Compound  Symmetry  Method  Calculated smallest direct gap [eV]  Calculated E_gap with SO coupling [eV]
Hf3SiO8  I-42m  HSE06  6.57  6.31